First-principles data

TaMoS3Se (space group No. 156), S-site P (P(S)) (site 1 of 3), 1-in-12 replacement by rev-vdW-DF2 => a 3.278 Å, c-axis lattice parameter 12.45 Å, mean distance between the dopant and its 3 nearest neighbours 2.442 Å, ΔV/V (per-atom volumes) 0.091 %
RuNiAl2 (space group No. 123) by DFT (PBEsol) => E_form -0.69 eV atom⁻¹
SiO2 (space group No. 20), neutral F interstitial (F(i)), supercell of 36 atoms by revPBE+D3(BJ) => net spin magnetisation per cell 1 Bohr magnetons, highest spin magnetic moment among all atomic sites 0.418 Bohr magnetons
Sr3SeTe2 (space group P-6m2), neutral Sr vacancy (next to 6 Te), 24-atom cell by DFT (PBEsol) (remark: doubtful: the moment doesn't fit the electron count, so bands are partly filled on this k-mesh) => net spin magnetisation per cell 0.555 Bohr magnetons, highest spin magnetic moment among all atomic sites 0.041 Bohr magnetons
TiO2-II(010) surface, d_slab = 11.0 Å by SCAN => ionization potential 7.48 eV; vs experiment: TiO2 (phase not stated): ionisation energy 7.3 eV
Ge8S4Te3Se (space group Cm) by rev-vdW-DF2 => volume 24.2 Å³/atom
In6P5As (space group No. 156), P-site Se (Se(P)) (site 5 of 5), 1-in-15 replacement by PBE+D3 (remark: doubtful: it includes the strain energy of another functional's geometry) => substitutional energy 0.12 eV
WCu5 (space group No. 182) by r2SCAN meta-GGA => density of states within about 0.4 eV of the Fermi energy 0.612 states/eV per atom
Ga2CS (space group R3m), (11-20) surface, 7.0 Å film by DFT (PBEsol) => E_vac − E_CBM 4.13 eV
ZrF2, freestanding sheet by PBEsol+SOC => ionization potential 4.23 eV
Ti6C5N (space group No. 12) by DFT-LDA => density of states within about 0.4 eV of the Fermi energy 0.199 states/eV per atom, Hill shear modulus 214.6 GPa, Young's modulus (Voigt–Reuss–Hill average) 516.5 GPa
Mg2SnSiO6 (space group No. 146), Si-site B (B(Si)), 1-in-4 replacement by DFT (PBE) => net spin magnetisation per cell 1 Bohr magnetons, highest spin magnetic moment among all atomic sites 0.206 Bohr magnetons
L12 Ni3Si by DFT (PBEsol) (remark: doubtful) => density of states within about 0.2 eV of the Fermi energy 0.473 states/eV per atom
SiGe (space group No. 44) by r2SCAN meta-GGA => a 3.919 Å, unit-cell edge length b 6.779 Å, c-axis lattice parameter 6.786 Å, density 3.711 g/cm³, mean NN distance 2.379 Å, minimum pair distance r_min (H atoms omitted) 2.370 Å
Cu, (111)-cut slab, t ≈ 8 Å, outermost Cu atoms replaced with Fe by DFT (PBEsol) => density of states within about 0.2 eV of the Fermi energy 1.006 states/eV per atom, spin polarization ratio near the Fermi energy -56.28 %, highest spin magnetic moment among all atomic sites 2.539 Bohr magnetons
Li2AgCd(110) surface (space group No. 216), d_slab = 4.6 Å by DFT (PBEsol) => surface energy 0.77 J m⁻²
Na2TaNbO6 (space group No. 146) by MACE-MPA-0+D3(BJ) (machine-learned potential) => bulk elastic modulus 82 GPa
Pd2GeSi (space group No. 11) by DFT (PBE) => minimum atomic pair distance r_min 2.449 Å
FeSi-type RhGe, neutral Ge-on-Rh antisite defect (Ge(Rh)), Rh-rich case, periodic cell with 32 atoms by DFT (PBE) (remark: doubtful: it includes the strain energy of another functional's geometry) => ΔE_f 3.82 eV
Mg2Cd2Se3S (space group No. 8) by DFT (PBEsol) => total (electronic + ionic) dielectric constant 8.6
VMoGe4(100) surface (space group No. 11), d_slab = 18.9 Å by DFT (PBEsol) => surface energy 1.98 J m⁻²
α-Ti (space group No. 194), neutral C interstitial (C(i)), supercell of 36 atoms by DFT (PBE) (remark: doubtful: the result may have an error that comes from the set-up or the analysis) => density of states within about 0.4 eV of the Fermi energy 1.184 states/eV per atom
HfZrGe2O8 (space group No. 82) by MACE-MPA-0 (machine-learned potential) => elastic constant C44 72.73 GPa, largest normal-mode wavenumber at the simulation cell's Brillouin-zone center 728.9 cm^-1, VRH Poisson's ratio 0.312, longitudinal acoustic velocity (polycrystalline average) 6.869 km/s, transverse wave speed c_T in a polycrystalline solid 3.591 km/s, elastic-constant Debye temperature T_D 542.6 K
HfZr3O8 (space group I-42m), Ta substituting for Zr (site 1 of 2), 1 in 12 by r²SCAN+D3(BJ) => computed max. energy gap near E_F 4.025 eV, computed energy gap between occupied and unoccupied states 0.176 eV
hcp Ru(10-10) surface, d_slab = 9.3 Å by DFT-LDA => surface energy 3.60 J m⁻²
Al6As2PSb3 (space group No. 8) by SCAN => computed electronic band gap 0.80 eV
NaLiTaNbO6 (space group No. 5) by MACE-MPA-0 (machine-learned potential) => volume 13.4 Å³/atom
GeSiO4 (space group No. 5), neutral vacant Si site (Va(Si)), supercell of 36 atoms by DFT (PBEsol) => net spin magnetisation per cell 2 Bohr magnetons, highest spin magnetic moment among all atomic sites 0.587 Bohr magnetons
MgSiAs2O8 (space group No. 38), neutral vacant As site (Va(As)) (site 1 of 2), supercell of 24 atoms by DFT (PBEsol) => net spin magnetisation per cell 3 Bohr magnetons, highest spin magnetic moment among all atomic sites 0.602 Bohr magnetons
V (space group Im-3m), (110) surface, 12.6 Å film by revPBE => computed electronic band gap 0.00 eV; vs experiment: bulk V (Im-3m): band gap 0 eV (a metal, no gap)
NaCu2 (space group No. 227) by DFT-LDA => density of states within about 0.4 eV of the Fermi energy 0.267 states/eV per atom
Zn2SSe (space group Cm) by Stillinger-Weber (force field) => volume 21.4 Å³/atom